Calculations on a Zn substitutional on Al in Heusler TiCu2Al (1 in 8) with BEEF-vdW yield a substitutional energy of 0.44 eV.
Calculations on a Pb substitutional on Al in G-phase MnAl12 (1 in 24) with optPBE-vdW (remark: doubtful: it includes the strain energy of another functional's geometry) yield a substitutional energy of 1.60 eV.
Calculations on a Zn substitutional on Si in IrNiSi in No. 216 (1 in 8) with HSE06 (remark: doubtful) yield a substitutional energy of 3.04 eV.
With HSE06, we obtain for B substituting for C (next to 6 Nb) in TiNbCAs in P-3m1 (1 in 8) a substitutional energy of -0.02 eV.
Calculations on a Ti substitutional on Mg in wurtzite MgTe in No. 186 (1 in 24) with WC (remark: doubtful: it includes the strain energy of another functional's geometry) yield a substitutional energy of 1.86 eV.
Calculations on Zn substituting for Mn in YMnGe in Pnma (1 in 8) with PBEsol yield a substitutional energy of -0.43 eV.
Calculations on Sb substituting for Te (site 1 of 4) in ZrSeTe in Cm (1 in 12) with rVV10 yield a substitutional energy of 1.34 eV.
Calculations on a Ga substitutional on Ge in TiIrGe in No. 187 (1 in 12) with HSE06 yield a substitutional energy of 0.09 eV.